DFT-r2SCAN run on the asymmetric 45.0° grain boundary (4 -4 1)/(-1 -14 10) (Σ99) in L12 Al3Sc finished: circumradius of the largest empty Delaunay sphere through the nuclei = 2.39 Å
rev-vdW-DF2 run on bare α-Al2O3(0001), ordered monolayer of the amine C8H19N (R-NH2 → RNH2*, R = octyl), 2.56 molecules per nm², 1 per cell (remark: this kind of calculation missed its lab check; such tilts were far too large) finished: polar angle of the tail axis measured from the substrate normal = 63 degrees
ωB97M-V//ωB97X-D3(BJ) run on gaseous SeO(OH)2, name: dihydroxooxoselenium finished: Se 4p component of the MO hosting the attached electron after dissociation of the anion = 52 %, O 2p component of the MO hosting the attached electron after dissociation of the anion = 45 %, r_rms of the excess-electron orbital (fragmented anion) = 1.6 Å
LAK on r²SCAN geometries run on low-density amorphous structure of InGaZnO4 at 5.24 grams per cubic centimetre, Zn atom (bonded to 4 O; 3.70 Å from the defect) at interstitial H (charge -1; as H on metal; nearest metals Zn at 1.7 Å, Zn at 1.8 Å, In at 3.1 Å, In at 3.4 Å and Zn at 3.7 Å) (remark: such values missed their lab check; a learned potential made the glass; the structure isn't a minimum in HSE06; usually not the lowest form at this charge; includes a lasting rearrangement of the glass) finished: electric quadrupole interaction constant C_Q(⁶⁷Zn) = 26.8 MHz
HSE06 on r²SCAN geometries run on a-In–Ga–Zn–O with cation ratio In:Ga:Zn = 1:3:6, Ga atom (bonded to 4 O at 1.84 to 1.91 Å) (the higher in coupling of 2 such), defect-free, quenched sample 3 (remark: such values missed their lab check; a learned potential made the glass) finished: nuclear quadrupole coupling constant C_Q of ⁷¹Ga = 12.5 MHz
DFT-PBEsol run on wurtzite GaN alloyed with Dy at 8.33% of the cation sites, stress-free, one quasi-random Ga44Dy4N48 cell, uniform polarization reversal through the layered hexagonal structure (remark: not checked against measurements) finished: polarization reversal barrier = 395.0 meV per formula unit, energy of the switched state referenced to the as-built state, dopants staying on the same sites = 0.3 meV per formula unit, spontaneous polarisation along c, taken as half the switched charge = 127.3 μC/cm²
DFT-r2SCAN run on diamond cubic Si [Fd-3m], C on Si's site next to N on Si's site, in its lowest form at each charge finished: lowest principal value of the force dipole tensor at defect charge q = 0 (positive when it dilates the crystal) = -30.3 eV, middle principal value of the elastic dipole tensor P_ij at q = 0 (positive = expands the crystal) = -30.3 eV, P_1 in the 0 charge state (elastic dipole principal values ordered P_1 ≥ P_2 ≥ P_3, positive for dilatation of the crystal) = -3.9 eV
r²SCAN ΔSCF on r²SCAN+rVV10 geometries run on amorphous SiO2 with 4.1 OH per nm², F atom (bonded to Si of the surface) of reacted F2 (split into F (on Si) and FHO (with OH from the slab, with no bond to the surface)), coverage 0.69 per nm² (remark: its lab check passed, but had no case like this; one small patch, and a learned potential made the glass; the surface is metastable, as it has a lower form; other products may be lower) finished: F 1s BE (vs. E_vac of the adsorbate-free surface, one-point calibration to experiment) = 692.44 eV
HSE06 on r²SCAN geometries run on amorphous In-Ga-Zn oxide (In:Ga:Zn = 1:1:4), O atom (bonded to 2 In and 2 Zn; 3.37 Å from the defect) at an O vacancy (charge 0; the missing O was bonded to 1 In and 3 Zn; nearest metals Zn at 1.5 Å, Zn at 1.7 Å, In at 1.9 Å, Zn at 2.5 Å and Zn at 3.6 Å) (remark: such values missed their lab check; a learned potential made the glass) finished: ¹⁷O C_Q = 1.94 MHz
DFT-r2SCAN run on a-In–Ga–Zn–O with cation ratio In:Ga:Zn = 1:3:2, O atom (bonded to 1 In, 2 Ga and 1 Zn; 3.54 Å from the defect) at an O vacancy holding two H (charge 0; as two H on metals; the missing O was bonded to 1 Ga and 3 Zn; nearest metals Ga at 1.8 Å, Zn at 2.0 Å, Zn at 2.2 Å, Zn at 2.2 Å and Ga at 3.0 Å) (remark: not checked against measurements; a learned potential made the glass; with the core hole its sign may differ) finished: initial-state ΔBE(O 1s) vs. the O mean in the defect-free film = 0.26 eV, change in the atom's initial-state O 1s binding energy on introducing the defect = 0.25 eV
RPBE//rev-vdW-DF2 run on decomposition of surface-bound Si2H6 to surface-bound SiH3SiH2 and H on Mo(110) with 4.5 coadsorbed N(CH3)2 per nm², 1.12 nm² cell (remark: the saddle is mainly another motion than the bond's breaking) finished: energy of the activated complex relative to the reactant in the gas phase = 1.87 eV
r²SCAN with HSE06 band edges run on 4H-SiC, Au at the C position (Au_C), on the 2b site with 4 Si neighbours at a mean 1.88 Å (remark: spin-orbit coupling matters here, and is left out; less sure for a partly filled d or f shell; the host's gap may be too narrow) finished: (+2/+1) double donor level above the valence band = 1.72 eV, (+2/+1) double donor level below the conduction band = 1.42 eV, (+1/0) donor level above the valence band = 2.37 eV, (+1/0) donor level below the conduction band = 0.77 eV, (0/−1) acceptor level above the valence band = 2.95 eV, (0/−1) acceptor level below the conduction band = 0.19 eV
DLPNO-CCSD(T)/CBS//B3LYP-D4 plus ωB97M-V/SMD solvation run on aqueous cleavage of the B-O bond of B(OH)2-OPO(OH)2 (a cluster model of borophosphosilicate glass) by HF, 3 further explicit waters, etchant at 1 mol/L, associative path (remark: this method missed its lab check) finished: free energy of activation ΔG_act (25 °C, max. rise from reactants or any prior minimum) = 40.1 kJ/mol, log10(k_Eyring/s⁻¹) per bond at 25 °C with 1 mol/L etchant = 5.8
transition-state theory on optB88-vdW//r²SCAN+rVV10 run on bare (111) face of copper, isopropoxodimethylaluminium adsorbed on a full inhibitor layer of butanethiol (bound by BuSH → C4H9S* + ½ H2; 6.1 per nm²), 1.48 nm² cell (remark: not checked against measurements; with estimated vibrations) finished: log10[k_des,mol (s⁻¹)] at 150 °C = 12.5
binary-encounter-Bethe (BEB) theory on Hartree-Fock orbitals with an ωB97M-V threshold run on gaseous SiF(OSiH3), name: fluoro(siloxo)silicon (remark: not checked against measurements) finished: total electron impact ionisation cross-section at 100 eV = 8.48 Å², total electron impact ionisation cross-section at 200 eV = 6.89 Å², total electron impact ionisation cross-section at 500 eV = 4.13 Å², total electron impact ionisation cross-section at 1000 eV = 2.53 Å²
ωB97X-D3(BJ) run on gaseous RhCl(PF3)⁺, doublet, cation of: chloro(trifluorophosphine)rhodium finished: vibrational zero-point energy = 0.345 eV, harmonic wavenumber of the lowest-frequency vibration = 59 cm^-1, highest harmonic frequency ω_max = 1055 cm^-1